anti-bixbyite Mg$_3$N$_2$, Se replacing N (Se$_\text{N}$) (site 1 of 2), 1 out of 16 | PBEsol (remark: doubtful) | substitution energy 1.56 eV
In2PBi (I-42d), As substituting for Bi, 1 in 8 | r2SCAN | lattice constant a 6.360 Å | lattice constant c 12.25 Å | mean distance from the doped site to its 4 nearest neighbours 2.712 Å | change in volume per atom -1.808 %
Sr$_3$Fe$_2$SnO$_9$ (P-3m1) | PBEsol | bulk modulus 129 GPa
HfTiTe$_4$ (P2/m), freestanding sheet, N = 3 layers | optB86b-vdW | density of states within about 0.2 eV of the Fermi level 0.341 states/eV per atom
LaNi$_2$Si$_2$(100) surface (P4/nmm), 4.0 Å slab | r2SCAN+rVV10 (remark: doubtful: it includes the strain energy of another functional's geometry) | surface energy 1.66 J/m2
WMoS$_4$ (Cm), Bi replacing Mo (Bi$_\text{Mo}$) (site 1 of 2), 1 out of 6 | PBEsol (remark: doubtful) | net spin moment of the cell 0.232 μB | largest spin moment on one atom 0.104 μB
AuCu3 (Pmmm), Pd substituting for Au, 1 in 8 | PET-MAD-S 1.6 (machine-learned potential) | substitution energy -0.34 eV
Cu2HgSnSe2Te2 (C2) | HSE06 | density of states within about 0.4 eV of the Fermi level 0.026 states/eV per atom